Computed values

transition-state theory on HSE06-D3(BJ)//r²SCAN+rVV10 predicts that H2 adsorbed on a full inhibitor layer of pivalic acid (bound by tBuCOOH + OH* → C5H9O2* + H2O; 0.7 per nm²) on methylated amorphous SiO2 (a model of SiOCH), with 2.8 Si-CH3 and 1.4 OH per nm² (1.45 nm² cell) (remark: r2SCAN+rVV10 missed its lab check on layers' densities and losses; one patch of a glass that a learned potential made; the slab may have a lower form) has an Arrhenius desorption activation energy of the intact molecule at 250 °C of 0.02 eV, a log10 of the rate coefficient for molecular desorption in s⁻¹ at 150 °C of 11.7, a log10 of the rate coefficient for molecular desorption in s⁻¹ at 250 °C of 11.7, a log10 of the rate coefficient for molecular desorption in s⁻¹ at 350 °C of 11.8 and a log10 of the rate coefficient for molecular desorption in s⁻¹ at 450 °C of 11.8. transition-state theory on rev-vdW-DF2//r²SCAN+rVV10 gives RuO4 adsorbed on a full inhibitor layer of butanoic acid (bound by nPrCOOH + NH2* → C4H7O2* + NH3; 4.3 per nm²), less one molecule per cell, on amorphous Si3N4 with 4.3 NH2 and 4.3 NH per nm² (1.16 nm² cell) (remark: not checked against measurements; one patch of a glass that a learned potential made; the slab has a lower form; with estimated vibrations) an Arrhenius desorption activation energy of the intact molecule at 250 °C of 0.28 eV, a log10 of the rate coefficient for molecular desorption in s⁻¹ at 150 °C of 12.0 and a log10 of the rate coefficient for molecular desorption in s⁻¹ at 250 °C of 12.7.